First-principles data

MnSn2Te6Tl3 [C2/m] by r2SCAN+rVV10 -> N(EF) 0.51 per eV per atom
CGdSi2W2Y [Cm] by r2SCAN -> N(EF) 0.25 per eV per atom
B2Eu3Pt7 [R-3m] by r2SCAN -> N(EF) 0.56 per eV per atom
AuGa4La2Pd3 [P-4m2] by r2SCAN -> N(EF) 0.63 per eV per atom